Compound  Space group  Case  Functional  Result
tetragonal Mo2B  #140  -  PBEsol+DMFT  max. long-lived d moment (PM state) 0.052 μ_B; largest instantaneous d-shell magnetic moment 1.735 μ_B; m*/m_band 1.096
Co6AlGa  #123  +1.5% biaxial strain in the (110) plane  DFT-PBEsol  electronic density of states near the Fermi level (within about 0.2 eV) 1.458 states/eV per atom; spin polarization near the Fermi level -73.02 %; maximum atom-resolved spin moment 1.555 μ_B; avg. in-plane stress (+ = tension) 4.094 GPa
MgZnO2  C2/m  at 4 GPa  DFT (r2SCAN)  maximum first-shell Zn–neighbour separation r_max 2.132 Å; relative change in volume ΔV/V0 -2.078 %
Rb2PbCd2Se4  #12  at 4 GPa  DFT (r2SCAN)  maximum first-shell Cd–neighbour separation r_max 2.767 Å; relative change in volume ΔV/V0 -11.09 %
Y3AgCd2  #164  -  DFT-PBEsol  ΔHf -0.4 eV/atom
Cd2BiSbO6  #148  -  evGW@r2SCAN  theoretical bandgap energy 3.1 eV
Ta7Mo  P4/mmm  +1% biaxial strain in the (001) plane  DFT (r2SCAN)  lattice parameter a 4.688 Å; c-axis lattice parameter 6.503 Å; density 15.83 g cm⁻³; average nearest-neighbor distance 2.843 Å; minimum first-shell distance around Ta 2.833 Å; maximum first-shell Ta–neighbour separation r_max 3.323 Å
Ti2NiSi2  P4/mbm  -  optB88-vdW  electronic density of states near the Fermi level (within about 0.2 eV) 0.605 states/eV per atom